compound  symmetry  method  result
As2 Ca1 Ga2  No. 194  r2SCAN+rVV10, averaged at 300 K  average effective mass of holes 0.132 m0
Ba1 Bi1 Li1  No. 187  r2SCAN+rVV10, averaged at 300 K  average effective mass of holes 0.23 m0
Bi2 Na3 Y1  No. 164  r2SCAN+rVV10, averaged at 300 K  average effective mass of holes 0.31 m0
Ba1 La2 S4  No. 122  r2SCAN, averaged at 300 K  average effective mass of holes 1.20 m0
Cs2AgGeCl5  Cm  r2SCAN, averaged at 300 K  average effective mass of holes 0.37 m0
Ba1 Hf1 S2 Se1  No. 62  r2SCAN, averaged at 300 K  average effective mass of holes 1.14 m0
platinum monosulfide  No. 131  a calculation of effective masses (r2SCAN on HSE06's structure, without spin-orbit coupling)  average effective mass of holes 0.85 m0; electron DOS mass 1.11 m0; smallest principal value of the conduction-band effective mass tensor 0.74 m0; maximum directional electron effective mass 1.17 m0; vertical energy gap from the conduction band edge to the next band up 0.85 eV; hole density-of-states effective mass 3.29 m0
C1 In2 O5  No. 62  a calculation of effective masses (r2SCAN on HSE06's structure, without spin-orbit coupling)  average effective mass of holes 3.46 m0; electron DOS mass 0.37 m0; smallest principal value of the conduction-band effective mass tensor 0.35 m0; maximum directional electron effective mass 0.42 m0; vertical energy gap from the conduction band edge to the next band up 1.03 eV; hole density-of-states effective mass 5.59 m0
KFeSe2  C2/m  r2SCAN, averaged at 300 K  average effective mass of holes 1.11 m0
Ca3GeSe4  Pmn21  r2SCAN+rVV10, averaged at 300 K  average effective mass of holes 0.51 m0
CdSc2S4  Fd-3m  a calculation of effective masses (r2SCAN on HSE06's structure, without spin-orbit coupling)  average effective mass of holes 0.89 m0; electron DOS mass 0.31 m0; smallest principal value of the conduction-band effective mass tensor 0.33 m0; maximum directional electron effective mass 0.33 m0; vertical energy gap from the conduction band edge to the next band up 0.69 eV; hole density-of-states effective mass 2.32 m0
Bi1 Cl2 I1  No. 62  r2SCAN+D3, averaged at 300 K  average effective mass of holes 1.66 m0
lithium monoarsenide  No. 14  r2SCAN, averaged at 300 K  average effective mass of holes 0.49 m0
As1 O8 P1 Sb2  No. 2  r2SCAN, averaged at 300 K  average effective mass of holes 1.19 m0
Ga1 Nb1 O6 Pb2  No. 38  r2SCAN, averaged at 300 K  average effective mass of holes 0.66 m0
In1 Sc1 Si2 Te6  No. 146  r2SCAN, averaged at 300 K  average effective mass of holes 1.23 m0